When SnK3Se3 in P21/c, #14 is calculated with hybrid DFT (HSE06), the calculated band-gap energy is 2.58 eV.

When Ni4ScB in P6/mmm, #191 is calculated with DFT (r2SCAN), the ΔE_f is -0.45 eV atom⁻¹.

When Mo2Ti4Si3C3 in C2/c, #15 is calculated with DFT (r2SCAN), the Mo–C nearest-neighbor distance is 2.07 Å, the Ti–C nearest-neighbor distance is 2.10 Å and the Mo–Si nearest-neighbor distance is 2.58 Å.

We ran DFT (r2SCAN) on Zn5IrNi6 in Immm, #71 and found that its Ni–Zn nearest-neighbor distance is 2.48 Å and its Ni–Ir nearest-neighbor distance is 2.54 Å.